Compound; Symmetry; Case; Functional; Remark; Result
the gas-phase addition MoO2Br2 + BH3 → MoH(O)(BH2O)Br2; -; -; transition-state theory with Eckart tunneling on PBE0-D3(BJ)//ωB97X-D3(BJ); "not checked against measurements; in ωB97M-V at 300 °C it's limited by collisions, so only an upper bound; overstated, as the saddle lies below the reactants; may be far slower at low pressure"; "log10 of the rate constant in cm³ molecule⁻¹ s⁻¹ (100 °C, high-pressure limit) -9.2; log10 of the rate constant in cm³ molecule⁻¹ s⁻¹ (200 °C, high-pressure limit) -9.2; log10 of the rate constant in cm³ molecule⁻¹ s⁻¹ (300 °C, high-pressure limit) -9.1; log10 of the rate constant in cm³ molecule⁻¹ s⁻¹ (400 °C, high-pressure limit) -9.2"
(10-10)-oriented 180° domain wall in Al0.667Mg0.167Hf0.167N with the wurtzite structure; -; the zigzag inversion boundary IDB*, one random arrangement of 216 sites; r²SCAN+rVV10; -; "lattice constant a (of a single domain) 3.244 Å; lattice constant c (of a single domain) 4.996 Å"
amorphous-phase SrTiO3; -; reaction Sr-O + H2O → Sr-OH + H-O of one molecule with one Sr-O bond, at one 2.41 Å bond picked for a low product, with the attacked Sr bonded to 7 O, and the leaving O to 1 Ti and 3 Sr at angles of 98°, 112° and 116° to the bond; transition-state theory on r²SCAN+rVV10; "not checked against measurements; a learned potential made the glass; other bonds change too; may be several orders of magnitude too high; the search is unsure in glasses with a metal; the attacked bond doesn't fully break; no tunnelling or back reaction"; "log10 of the rate constant in s⁻¹ (once the molecule is beside the bond, 25 °C) 3.7; log10 of the rate per bond in s⁻¹ (in equilibrium with the gas at 1 bar, 25 °C) 3.7"
monoclinic (P21/c) ZrO2 with Sc on 6.25% of the cation sites and V on 6.25% of the cation sites; -; stress-free, one quasi-random Zr28Sc2V2O64 cell; r²SCAN+rVV10; not checked against measurements; "Hill bulk modulus 171 GPa; Hill shear modulus 81 GPa"
α-cristobalite SiO2(101) with 4.9 single silanols per nm²; -; "reaction O-MoCl4* + AlMe3 → O-MoMeCl3* + AlMe2Cl (ligand swap with a co-reactant; following O-H* + MoCl5 → O-MoCl4* + HCl; the grafted Mo is bonded to one O of the surface), 1.63 nm² cell"; r²SCAN+rVV10; -; "zero-point correction to the adsorption energy before reaction 0.09 eV; zero-point correction to the reaction energy (from the separated reactants to the separated products) 0.04 eV"
HF adsorbed on hydroxylated monoclinic HfO2(-111), with 2.3 terminal OH and 2.3 bridging OH per nm²; -; coverage 0.76 per nm², intact; rev-vdW-DF2//r²SCAN+rVV10; "not checked against measurements; at best metastable, as a reacted form is lower in r2SCAN+rVV10"; adsorption energy (negative if bound) -0.61 eV
the gas-phase dissociative ionization e⁻ + InMe2(vinyl) → InMe2 + C2H3⁺ + 2 e⁻; -; -; CCSD(T)//ωB97X-D3(BJ); not checked against measurements; thermochemical threshold energy at 0 K 11.73 eV
cubic PtAl; P213; self-supporting film (orientation (100), thickness 2.19 nm), 18 atomic layers, both faces Al/Pt-terminated and cut 0.92 Å above the next Al/Pt layer, 300 K, current along the less conductive in-plane <100> axis, by projection on atomic spheres; DFT (r2SCAN); -; "share of the ballistic conductance (layer 13 from the top, Al/Pt) 4.5 %; share of the ballistic conductance (layer 14 from the top, Al/Pt) 5.7 %; share of the ballistic conductance (layer 15 from the top, Al/Pt) 7.1 %; share of the ballistic conductance (layer 16 from the top, Al/Pt) 6.8 %; share of the ballistic conductance (layer 17 from the top, Al/Pt) 11.1 %; share of the ballistic conductance (layer 18 from the top, Al/Pt) 10.4 %"
thermal atomic layer deposition of molybdenum on molybdenum (111) by alternating exposures to first Mo((CH3)3CN)2(N(CH3)2)2 and then B2H6; -; doses: 10 Pa for 2 s then 100 Pa for 10 s, with 5 s purges; a mean-field microkinetic model on rev-vdW-DF2 (worse than guessing on published processes); "this model missed its lab check; the model has no sink for the precursor's carbon, so any that stays limits growth; saturation is unsure, as dense layers rebuild the surface; no growth of Mo, with solid B favoured; that may be false, as this functional puts deposition too far uphill; not yet steady"; net Mo growth per cycle (200 °C) 0.0056 atoms/nm²
five-coordinate site of α-AlF3(01-12); -; reaction Al(THF)* + 3 F* → Al vacancy + AlF3(THF)(g) at a top Al atom (originally bonded to 5 F), 1.92 nm² cell; r²SCAN+rVV10; not checked against measurements; desorption energy of the etch product 5.98 eV
Cu3Ti-type Cu3Sn; -; with the a axis shorter than b; r²SCAN + Boltzmann transport; this method missed its lab check; "phonon-limited resistivity at 373 K (along a) 6.89 μΩ cm; phonon-limited resistivity at 373 K (along b) 7.86 μΩ cm; phonon-limited resistivity at 373 K (along c) 8.78 μΩ cm; phonon-limited resistivity at 373 K (averaged over directions) 7.77 μΩ cm"
amorphous oxide with a metal composition of In:Ga:Zn = 2:1:1; -; "H atom (of a hydroxyl; nearest O at 0.976 and 1.97 Å; its O has Zn at 2.05 Å (which has 5 O), Zn at 2.11 Å (5 O), In at 2.23 Å (5 O)) at interstitial H (charge -1; as a hydroxyl; nearest metals Zn at 2.5 Å, Zn at 2.6 Å, Ga at 2.7 Å, In at 2.8 Å and Ga at 3.0 Å)"; LAK on r²SCAN geometries; "such values missed their lab check, which had only other elements; a learned potential made the glass; the structure isn't a minimum in HSE06; metals trap two of the electrons, and in HSE06 such forms are almost never as stable as charge +1; includes a lasting rearrangement of the glass"; "quadrupole coupling C_Q of ²H 0.260 MHz; field-gradient asymmetry η 0.01"